HISS run on an O vacancy near the interface of amorphous ZrO2 on amorphous Al2O3, 4.2 Å into the amorphous Al2O3 from interface 2, at a site bonded to 3 Al (remark: one site in one model; one charge is only metastable; includes a wider rearrangement of the stack; a lower structure may be missing; the same calculation in HSE06 missed its lab check) finished: (+2/+1) charge transition level above the VBM of amorphous ZrO2 = 6.06 eV